First-principles data

formula & system & method & remark & result \\
\hline
a free-standing (011) film of 8 cation layers cut from polar orthorhombic (Pca21) ZrO2 & polar axis c, with 1 × (O replaced by NH) on each face per 38 Å² cell, faces named by its polarization as cut & one-shot HSE06 on r2SCAN+rVV10 orbitals and geometries & not checked against measurements & parent-crystal ΔE vs. bulk monoclinic (P21/c) 62.4 meV per cation \\
substrate-free Hf0.5Zr0.5O2 film 4 cation layers thick, cut parallel to the (110) plane of the tetragonal P42/nmc crystal & hkl in the 3.6 × 3.6 × 5.2 Å cell setting, plane-by-plane Hf/Zr alternation, pristine surfaces, symmetry enforced & one-shot HSE06 on r2SCAN+rVV10 orbitals and geometries & not checked against measurements & parent-crystal ΔE vs. bulk monoclinic (P21/c) 125.9 meV per cation \\
a free-standing (111) film of 8 cation layers cut from polar orthorhombic (Pca21) HfO2 & polar axis c, with 4 × (O replaced by 2 F) on each face per 45 Å² cell & LDA on r2SCAN+rVV10 geometries & not checked against measurements & parent-crystal ΔE vs. bulk monoclinic (P21/c) 48.6 meV per cation; vacuum level difference between the polar faces (positive minus negative) -2.11 eV \\